r²SCAN on HSE06 geometries run on alpha-Al₂O₃ (R3̄c, rhombohedral), copper interstitial defect adjacent to a carbon substitutional on oxygen, charge 0, spin 1/2, about C1 symmetry, nucleus: Al with 5 O at 1.87 to 2.04 Å and 1 C at 1.97 Å, 3.55 Å from the atom with the most spin (remark: the isotropic part lacks core polarization) finished: isotropic component of the aluminum-27 hyperfine interaction = 37.8 MHz, ²⁷Al anisotropic hyperfine constant b (A∥ = a + 2b) = 3.72 MHz